Simulation summary

DFT-r2SCAN run on rhombohedral AgZn7Al12 (R-3, #148) finished: enthalpy of formation = 0.11 eV per atom
DFT-r2SCAN run on monoclinic AgSe (C2/c, #15) (remark: metallic, and in good metals electrons carry most of the heat) finished: B/G = 3.22, speed of sound (longitudinal) = 2.92 km/s, shear sound velocity = 1.37 km/s, mean sound velocity v_m = 1.54 km/s, θ_Debye = 163 K, theoretical minimum κ_L = 0.39 W m⁻¹ K⁻¹
DFT-r2SCAN run on monoclinic Y2Sc2Rh (C2/c, #15) finished: Y atomic magnetic moment μ(Y) = 0.12 μB, Sc atomic magnetic moment μ(Sc) = 0.07 μB
DFT-r2SCAN run on tetragonal La5YMg2 (I4/mmm, #139) finished: real dielectric function ε_1(633 nm) = -12, ε_2 at 633 nm = 21
r2SCAN+rVV10 run on monoclinic Bi4TeS5 (C2/m, #12) finished: a-axis hole mass m_h,a = 0.18 m0, b-axis hole effective mass = 1.7 m0, hole effective mass perpendicular to the ab plane = 3.0 m0
r2SCAN+U run on GdCoO3 (Pnma) finished: energy above the ground-state hull = 0.0 meV/atom, mass density = 8.29 g/cm3 [measured: density = 8.397 g/cm³ (perovskite, from unit-cell volume)]
r2SCAN+U shifted to the HSE06 gap run on monoclinic MgFe2O4 (C2/m, #12) finished: direct-transition absorption onset at α = 1 × 10⁴ cm⁻¹ = 3.65 eV, calculated excess of the optical onset over the energy gap = 0.12 eV, direct-transition absorption onset at α = 10 × 10⁴ cm⁻¹ = 3.89 eV, direct absorption coefficient at 589 nm = 0.00 per μm, theoretical maximum power conversion efficiency of a 0.5 μm thick solar cell from direct absorption = 0.7 %
DFT-r2SCAN run on Sr2Ir4Sn3Bi (P-4m2) finished: magnitude of C_Q(Bi) = 268 MHz, Bi NQR frequency ν_NQR (highest line) = 44.7 MHz
DFT-r2SCAN run on tetragonal ScMg4In5 (P4/mmm, #123) finished: first-neighbor distance r(Mg–In) = 3.13 Å, first-neighbor distance r(Sc–In) = 3.14 Å
DFT-HSE06 run on orthorhombic KNa5Se3 (Cmcm, #63) finished: calculated E_g (direct) = 2.89 eV, bandgap calculated with spin–orbit coupling (SOC) = 2.78 eV
DFT-r2SCAN run on monoclinic FrCr5Se8 (C2/m, #12) finished: avg. Bader vol. (Fr) = 37.3 Å³, avg. Bader vol. (Cr) = 10.8 Å³, avg. Bader vol. (Se) = 28.2 Å³
r2SCAN shifted to the HSE06 gap run on tetragonal RbZn4AsP2 (P4/mmm, #123) finished: refractive index for 589 nm light polarised normal to the c axis = 3.51, index of refraction along c at a wavelength of 589 nm = 3.37
DFT-r2SCAN run on monoclinic CoRhS4 (P21/c, #14) finished: volume scaling exponent of the magnetic moment = 0.15, bulk modulus of elasticity = 125 GPa
r2SCAN+rVV10 shifted to the HSE06 gap run on monoclinic Cs2Ag2ThSe4 (C2/m, #12) finished: long-wavelength refractive index = 2.41, ion-clamped dielectric constant = 5.81, n(589 nm) = 2.61, static electronic birefringence = 0.142, birefringence value (Δn) at λ = 589 nm = 0.224, direct-transition absorption onset at α = 1 × 10⁴ cm⁻¹ = 2.47 eV
r2SCAN+rVV10 run on triclinic Ag2PbAuCl6 (P-1, #2) finished: magnetic moment per atom = 0.00 μB per atom
DFT-r2SCAN run on tetragonal MgCu15Zn4 (P4/mmm, #123) finished: enthalpy of formation = -0.07 eV per atom
DFT-r2SCAN run on trigonal LaMg2As2 (P-3m1, #164) finished: elastic modulus c11 = 116 GPa, elastic modulus c12 = 39.9 GPa, elastic modulus c13 = 42.8 GPa, elastic modulus c33 = 110 GPa, elastic modulus c44 = 52.1 GPa, elastic modulus c14 = 9.1 GPa
DFT-r2SCAN run on hexagonal La3FeWO6S3 (P63/m, #176) finished: E_coh with spin-orbit coupling = 6.24 eV per atom
r2SCAN+rVV10 run on C12H13NO (P21) finished: pressure derivative of the band gap = -138 meV/GPa, calculated band gap volume deformation potential = 1.68 eV, calculated dE_g^dir/d ln V = 1.68 eV, bulk modulus of elasticity = 12.2 GPa
DFT-r2SCAN run on tetragonal VNiRh6 (I4/mmm, #139) finished: absorptive part of the interband relative permittivity at 3 eV = 19, absorptive part of the interband relative permittivity at 5 eV = 4.8
DFT-r2SCAN run on Sr6CaMg2 (C2/m) finished: magnitude of C_Q(Mg) = 1.57 MHz, Mg NQR frequency ν_NQR (highest line) = 0.464 MHz
DFT-r2SCAN run on orthorhombic CsCmMo2O8 (Pccm, #49) finished: calculated E_g = 3.45 eV
DFT-r2SCAN run on orthorhombic La3Co3Cu (Cmcm, #63) finished: per-atom electron population of the occupied Cu(3d) states = 9.7, band center ε_3d − E_F of occupied Cu states = -3.19 eV
DFT-r2SCAN run on monoclinic Na3Sr2PdO6 (C2/m, #12) finished: density of states at the Fermi level = 0.53 per eV per atom